Formula  Case  Theory  Remark  Lattice constant a [Å]  Lattice constant c [Å]
wurtzite ZnO with Cd on 8.33% of the cation sites  (0001) film at +2% biaxial strain, one quasi-random Zn44Cd4O48 cell  r2SCAN+rVV10  not checked against measurements  3.322  5.111